Computed values

Within LAK on r²SCAN geometries, an O atom (bonded to 1 In, 2 Ga and 1 Zn; 3.94 Å from the defect) at interstitial H (charge -1; as H on metal; nearest metals Ga at 1.9 Å, In at 1.9 Å, Ga at 3.2 Å, Ga at 3.2 Å and Ga at 3.4 Å) in a-InGaZnO4 (remark: such values missed their lab check; a learned potential made the glass; usually not the lowest form at this charge; includes a lasting rearrangement of the glass) is found to have a ¹⁷O NMR quadrupolar coupling parameter C_Q of 2.91 MHz.